DFT results

Crystal	Case	Method	Remark	Result
a-Al2O3 on a-InGaZnO4	Ga atom (bonded to 4 O at 1.80 to 1.89 Å; 1.2 Å from the defect's centre; 0.8 Å into the amorphous InGaZnO4 from the interface) at an O vacancy with added 2 H (charge +4; 1.9 Å into the amorphous InGaZnO4 from the interface) in a stack	HSE06 ΔSCF	atoms' shifts narrowly missed their lab check; one small model of the interface; includes a wider rearrangement of the stack; atoms move off their sites; the passivant doesn't stay bonded at the defect	ΔE_B(Ga 2p) relative to the same atom in the defect-free system 2.06 eV
amorphous oxide of Ga and Zn in the atomic ratio 5:1	Ga atom (with a share of the trapped electrons; neighbours O at 1.87, 1.98 and 2.02 Å; nearest metal Ga at 2.55 Å; 1.49 Å from the defect) at an O vacancy (charge 0; the missing O was bonded to 3 Ga; nearest metals Ga at 1.5 Å, Ga at 1.7 Å, Ga at 2.9 Å, Ga at 3.0 Å and Zn at 3.5 Å)	HSE06 ΔSCF on r2SCAN geometries	not checked against measurements; a learned potential made the glass	Ga 2p core-level binding energy shift relative to the Ga average in the defect-free film -0.27 eV